Computed values

Crystal; Case; Functional; Remark; Energy change on segregation from the most stable site in bulk CuAl2 (negative for binding) [eV]
O_i at the asymmetric 31° (-5 -3 4)/(-3 2 1) GB in θ-CuAl2; ML-potential energy ranking 46 of 88 (1 = lowest energy), solute loading 0.91 atoms per nm²; GGA-PBEsol; not checked against measurements; 1.12